Rb2PN5 (Fmmm)
functional: GGA-PBEsol
static relative permittivity: 7